| crystal | space group | system | method | remark | result |
|---|---|---|---|---|---|
| rutile GeO₂ | P4₂/mnm | Be substituting for Ge (Be_{Ge}), under the most favourable growth conditions for the dopant, Δμ_Be = -4.9 eV and Δμ_Ge = -3.25 eV relative to the elemental phases | r2SCAN with HSE06 band edges | not checked against measurements | E_form at the VBM (q = 0) 5.45 eV; E_form at the VBM (q = -1) 5.54 eV; E_form at the VBM (q = -2) 6.97 eV; formation energy with the Fermi level at midgap 3.21 eV |
| hafnium zirconium oxide (HfZrO₄) | Cmmm | La substituting for Hf (La_{Hf}), μ_i = μ_i(pure element) for every species | HSE06 | a hybrid suits this metal reservoir poorly; not checked against measurements | E_form at the VBM (q = +1) 3.39 eV |
| ferroelectric LiTaO₃ | R3c | Pd substituting for Li (Pd_{Li}), μ_i = μ_i(pure element) for every species | HSE06 | a hybrid suits this metal reservoir poorly; not checked against measurements | E_form at the VBM (q = -1) 8.86 eV |
| magnesium zinc selenide (MgZnSe₂) | P-4m2 | Li substituting for Mg (Li_{Mg}), ordered alloy, under the most favorable growth conditions for the defect, Δμ_Li = -2.1 eV and Δμ_Mg = -2.88 eV relative to the elemental phases | r2SCAN+rVV10 with HSE06 band edges | not checked against measurements | E_form at the VBM (q = +1) 0.95 eV; E_form at the VBM (q = -1) 1.61 eV; formation energy with the Fermi level at midgap 0.14 eV |